Calculations on Ca4Pd3AuAl4Ge4 (R3m) with r2SCAN-L (remark: doubtful: it includes the strain energy of another functional's geometry) yield a ΔH$_{mix}$ relative to CaPdAlGe (R3m) and CaAuAlGe (R3m) of -4.501 meV per atom.